First-principles data

Q: What does r2SCAN+rVV10 give for Hf0.5Zr0.5O2 with the monoclinic P21/c structure and dual cation substitution by Zn (3.12%) and W (3.12%) (zero external stress, random alloy modelled by one Hf15Zr15ZnWO64 SQS)?
A: The mean Bader charge of Zn is 1.42 e, the mean Bader charge of Hf is 2.72 e, the mean Bader charge of Zr is 2.68 e, the mean Bader charge of W is 3.13 e and the mean Bader charge of O is -1.34 e.

Task: estimate the r2SCAN+rVV10 result for ZnO with 2.08% cation-site Ce doping compensated by 2.08% cation-site vacancies in the layered-hexagonal (h-BN-type) phase, layers held planar (zero external stress, random alloy modelled by one Zn46CeO48 SQS).
Answer: mean Bader charge of Zn 1.31 e, mean Bader charge of Ce 2.29 e and mean Bader charge of O -1.30 e